At the PBEsol level, substitutional N on the O site (2-fold site) in PdHgRh2O6 (Cmmm) (1-in-18 replacement) shows a ΔE_sub of 2.50 eV.
According to HSE06, substitutional Hf on the Zr site (next to 12 Cr and 4 Zr) in Zr3Cr8Al (P3m1) (1-in-9 replacement) has a ΔE_sub of -0.21 eV.